DFT results

rhombohedral titanium bismuth aluminum oxide (TiBi2AlO6) (R-3), (11-20) face, film thickness 8.3 Å; MACE-MPA-0 (machine-learned potential); surface energy σ 0.53 J/m²
hexagonal ordered Mo0.5W0.5N (P-6m2), (11-20) face, film thickness 5.7 Å; r2SCAN; surface energy σ 1.96 J/m²
NiAl (R-3m), (10-10) surface, 3.9 Å film; PBE; surface energy σ 1.57 J/m²
monoclinic CoCu intermetallic (C2/m), (100) face, film thickness 10.1 Å; PET-OMat-S (machine-learned potential); surface energy σ 1.72 J/m²